Relaxed structures from a DFT study of one impact of a neutral 25 eV Kr atom on initially bare Si(100), with buckled dimers (p(2×2)), after adding 13.5 F per nm²; incident along the normal, on a line that passes 0.72 Å from F 1.0 Å above the top and 1.81 Å from Si 0.2 Å below the top

They can include metastable forms, forms that only their symmetry keeps from distorting, and reference structures, such as a clean host or a free molecule. Many lattices were held, and may come from another functional. Learned potentials proposed many of the starting structures, and made any amorphous part.

A slab after an impact (32 F, 32 H and 112 Si atoms), relaxed in r2SCAN with the first 64 atoms held:
176
Lattice="10.8715 10.8715 0 -10.8715 10.8715 0 0 0 24.9" pbc="T T F"
H -1.903 3.509 2
H 3.515 3.532 2.007
H -0.791 4.621 2
H 4.622 4.638 2.007
H -4.622 6.233 2.007
H 0.791 6.251 2
H -3.515 7.339 2.007
H 1.903 7.362 2
H -7.338 8.945 2
H 3.533 8.945 2
H -1.92 8.968 2.007
H 8.951 8.968 2.007
H -6.227 10.056 2
H -0.814 10.074 2.007
H 4.644 10.056 2
H 10.057 10.074 2.007
H -10.057 11.669 2.007
H -4.644 11.687 2
H 0.814 11.669 2.007
H 6.227 11.687 2
H -8.951 12.775 2.007
H -3.533 12.798 2
H 1.92 12.775 2.007
H 7.338 12.798 2
H -1.903 14.381 2
H 3.515 14.404 2.007
H -0.791 15.492 2
H 4.621 15.51 2.007
H -4.622 17.105 2.007
H 0.791 17.123 2
H -3.515 18.211 2.007
H 1.903 18.234 2
Si 0 0 2.928
Si -2.718 2.718 2.928
Si 2.718 2.718 2.928
Si -5.436 5.436 2.928
Si 0 5.436 2.928
Si 5.436 5.436 2.928
Si -8.154 8.154 2.928
Si -2.718 8.154 2.928
Si 2.718 8.154 2.928
Si 8.154 8.154 2.928
Si -5.436 10.872 2.928
Si 0 10.872 2.928
Si 5.436 10.872 2.928
Si -2.718 13.589 2.928
Si 2.718 13.589 2.928
Si 0 16.307 2.928
Si -1.359 1.359 4.287
Si -4.077 4.077 4.287
Si 1.359 4.077 4.287
Si -6.795 6.795 4.287
Si -1.359 6.795 4.287
Si 4.077 6.795 4.287
Si -9.513 9.513 4.287
Si -4.077 9.513 4.287
Si 1.359 9.513 4.287
Si 6.795 9.513 4.287
Si -6.795 12.231 4.287
Si -1.359 12.231 4.287
Si 4.077 12.231 4.287
Si -4.077 14.948 4.287
Si 1.359 14.948 4.287
Si -1.359 17.666 4.287
Si -0.008 2.732 5.65
Si 2.711 5.447 5.622
Si 5.432 8.149 5.642
Si -0.03 8.171 5.588
Si -2.715 10.871 5.63
Si 8.156 10.877 5.635
Si -5.426 13.581 5.584
Si -0.01 13.6 5.626
Si 5.446 13.576 5.595
Si 2.72 16.316 5.642
Si 0.021 19.017 5.566
Si -2.723 5.423 5.693
Si -5.463 8.156 5.663
Si -8.153 10.87 5.699
Si 2.753 10.86 5.673
Si -2.718 16.306 5.69
Si 1.322 6.84 6.913
Si -4.069 12.256 6.947
Si -6.762 14.939 6.908
Si 4.103 14.92 6.935
Si -1.292 20.374 6.89
Si 1.356 1.416 7.033
Si -4.143 6.769 7.031
Si 6.781 6.828 7.032
Si -1.386 9.486 6.973
Si 1.365 12.259 6.955
Si 6.78 12.25 6.977
Si -1.326 14.936 7.048
Si 1.344 17.714 6.958
Si -1.327 4.066 7.077
Si -6.802 9.482 7.096
Si 4.114 9.472 7.068
Si 0.054 10.838 8.243
Si -2.751 8.116 8.34
Si -5.36 10.899 8.333
Si 2.731 13.615 8.297
Si -8.086 13.65 8.336
Si -5.467 16.27 8.325
Si 0.069 16.333 8.347
Si -2.627 19.066 8.272
Si -0.007 21.733 8.304
Si 0.087 5.485 8.359
Si 2.664 8.1 8.353
Si 5.518 10.848 8.394
Si -2.721 13.555 8.365
Si 8.133 13.56 8.397
Si 5.373 16.239 8.399
Si 2.637 18.986 8.465
Si -1.609 11.833 9.456
Si 1.907 4.587 9.583
Si 3.601 6.299 9.558
Si 7.414 9.987 9.552
Si 9.098 11.752 9.561
Si -6.756 12.222 9.648
Si 4.04 12.185 9.603
Si 1.843 15.386 9.588
Si 3.543 17.119 9.644
Si -1.324 6.803 9.694
Si -4.047 9.536 9.724
Si 1.286 9.468 9.701
Si -4.09 14.923 9.688
Si -1.316 17.693 9.677
Si 6.779 14.914 9.775
Si 1.229 20.397 9.788
F -5.287 8.804 10.486
Si -3.024 16.631 10.848
F 6.705 6.913 10.872
Si -0.535 8.632 10.93
Si 2.425 11.107 10.895
Si -8.399 11.17 10.914
F 1.454 1.545 11.047
Si -2.873 5.641 10.989
Si -2.266 10.301 11.018
Si 5.335 13.506 10.968
Si -5.496 13.625 11.011
F 1.312 12.259 11.082
F -0.602 14.108 11.085
Si -0.501 19.385 11.071
F -3.859 6.87 11.278
F 4.703 8.732 11.286
F -0.369 3.446 11.464
Si 3.995 7.333 11.597
Si 0.675 14.947 11.57
Si 0.985 4.258 11.691
Si 8.265 9.612 11.698
F -6.452 14.602 11.849
Si 9.214 11.693 11.948
F 6.088 12.439 11.893
F 4.369 14.398 11.885
Si 3.744 17.513 11.94
F -4.651 12.767 12.06
F 0.012 16.302 12.058
F 0.541 5.676 12.248
F 2.603 7.724 12.252
F -7.337 8.175 12.26
F -2.421 5.144 12.429
F 2.874 10.733 12.372
F -7.891 10.865 12.387
F -2.723 16.301 12.372
F -0.168 8.308 12.459
F 0.135 18.921 12.471
F -0.242 0.64 12.663
F -5.831 6.136 12.677
F 4.798 6.536 12.691
F 8.537 12.929 12.674
F 2.563 16.736 12.664
F 1.815 3.583 12.846
F 7.617 8.703 12.848
F 1.266 14.247 12.848
Si -1.907 11.03 13.342
F -0.31 11.145 13.435
F -2.433 12.505 13.641
